| Formula | Space group | Case | Functional | Remark | Result |
|---|---|---|---|---|---|
| cubic AgCuLaY | No. 216 | - | GGA-PBEsol | - | unit-cell parameter a 7.204 Å |
| Al$_{2}$B$_{6}$Mg | - | (10-10) slab, thickness ≈ 14 Å, indexed as {11-20} in the underlying hexagonal cell, In substituted for the outermost Al | GGA-PBEsol | - | work function 4.2 eV |
| monoclinic Cu$_{5}$Pt$_{7}$ | No. 12 | - | r²SCAN | - | N(E) within ~0.4 eV of E$_{F}$ 0.853 states/eV per atom |
| monoclinic ordered PdSe$_{0.5}$S$_{1.5}$ | No. 7 | - | r²SCAN | doubtful: it includes the strain energy of another functional's geometry | formation enthalpy -0.3 eV atom⁻¹ |
| cubic MoZn$_{3}$ | No. 221 | neutral C in an interstitial position, 32-atom simulation cell, Zn-rich chemical potentials | SOGGA11 | - | defect formation energy 0.8 eV |
| orthorhombic Cu$_{3}$NiRu$_{5}$ | No. 44 | - | r²SCAN | - | mean interatomic distance between ruthenium and its 12 nearest neighbouring atoms 2.616 Å |
| rhombohedral AlV$_{3}$Zr$_{2}$ | No. 166 | Mo substituting for Zr, with 12.5% molybdenum | GGA-PBEsol | - | N(E) within ~0.4 eV of E$_{F}$ 1.377 states/eV per atom |
| orthorhombic CLiNS | No. 62 | (010) slab, 7.3 Å slab | r2SCAN+D3(BJ)-ATM | doubtful: the cells may differ in a second way, such as a distortion that only some of them made, so their differences needn't come from the stated change | EA 1.9 eV |
| triclinic Ge$_{6}$S$_{3}$Se$_{2}$Te | No. 1 | - | rev-vdW-DF2 | - | calculated bandgap 0.5 eV |
| tetragonal Cl$_{10}$K$_{4}$OW$_{2}$ | No. 139 | neutral Cl vacancy (3-fold site), 34-atom simulation cell, with respect to the elemental phases | r²SCAN | - | defect formation energy 3.0 eV |
| tetragonal Mg$_{2}$Y$_{3}$ | No. 123 | neutral Mg vacancy (site 1 of 2), periodic cell with 40 atoms | r²SCAN | - | average outward relaxation of the first-neighbor shell around the defect -0.046 Å; max. displacement of host atoms 0.084 Å |
| Tl2MoO4 | C2 | V substituting for Mo, 1 in 4 | SCAN+rVV10 | doubtful: it includes the strain energy of another functional's geometry | energy of substitution 0.3 eV |
| monoclinic GeSe | No. 12 | - | r2SCAN+rVV10 | - | Hill shear modulus 21.75 GPa; Young's modulus (Voigt–Reuss–Hill average) 53.26 GPa; ν$_{H}$ 0.224 |
| tetragonal AlBaFSi | No. 129 | (100) slab, 16.8 Å slab | HISS | - | calculated minimum direct band gap 0.274 eV |
| Pt2S3Se | P2/m | - | HSE06+D3 | - | average spacing between adjacent layers 5.229 Å |
| tetragonal Al$_{3}$Ca$_{2}$MgPt$_{4}$ | No. 115 | Zn substituting for Mg, on 1 of 4 sublattice sites | r2SCAN+D3(BJ)-ATM+SOC | - | energy of substitution 0.1 eV |